Computed values

PBE0-D3(BJ)//ωB97X-D3(BJ) predicts that the gas-phase ion-pair formation e⁻ + MoCl(OMe) → Mo(OMe)⁺ + Cl⁻ + e⁻ (remark: not checked against measurements) has a thermochemical threshold at 0 K of 7.93 eV. r2SCAN-D4//ωB97X-D3(BJ) predicts that the gas-phase dissociative ionization e⁻ + Mo(NtBu)(OH) → Mo(OH) + NtBu⁺ (rearranged) + 2 e⁻ (remark: not checked against measurements) has a thermochemical threshold at 0 K of 10.63 eV. CCSD(T)//ωB97X-D3(BJ) predicts that the reaction SnH$_2$(NH$_2$)(g) + e⁻ → SnH$_2$(g) + NH$_2$⁻(g) (remark: not checked against measurements) has a thermochemical threshold at 0 K of 1.33 eV. B2GP-PLYP-D3(BJ)//ωB97X-D3(BJ) predicts that the gas-phase dissociative electron attachment e⁻ + Ru(dmae)2 → Ru(dmae) + dmae⁻ (dmae: 2-dimethylaminoethoxo) (remark: not checked against measurements; a ground state's spin is unsure; spin-contaminated) has a thermochemical threshold at 0 K of 3.56 eV. B2GP-PLYP-D3(BJ)//ωB97X-D3(BJ) predicts that the gas-phase dissociative electron attachment e⁻ + SiH2BrI → SiH2I + Br⁻ (remark: not checked against measurements) has a thermochemical threshold at 0 K of 0.58 eV. ωB97M-V//ωB97X-D3(BJ) predicts that the gas-phase EI fragmentation pathway YCl$_3$(C$_2$H$_4$) + e⁻ → [YCl$_3$]⁺ + C$_2$H$_4$ + 2e⁻ (remark: not checked against measurements) has a thermochemical threshold at 0 K of 11.41 eV. r2SCAN-D4//ωB97X-D3(BJ) predicts that the gas-phase ion-pair formation e⁻ + Ti(NH2)2 → Ti(NH2)⁺ + NH2⁻ + e⁻ (remark: not checked against measurements) has a thermochemical threshold at 0 K of 9.83 eV. r2SCAN-D4//ωB97X-D3(BJ) predicts that the gas-phase dissociative electron attachment e⁻ + RuMeCl → RuCl⁻ + CH3 (remark: not checked against measurements; a ground state's spin is unsure) has a thermochemical threshold at 0 K of 0.78 eV.